Computed values

[ωB97M-V/SMD//B3LYP-D4] the aqueous cleavage of the Ti-O bond of TiF3-OSi(OH)3 (a cluster model of a silicate of Ti) by water, 3 further explicit waters, in pure water, hydrolysis (remark: this method missed its lab check; no saddle was found, so a constrained structure stands in for it; includes the metal's uptake of water; the metal may hold too few waters; forms with a further bridge, which can be much lower, were left out): free energy barrier to Ti–O bond breaking measured from the isolated reactants at 25 °C = -7.9 kJ/mol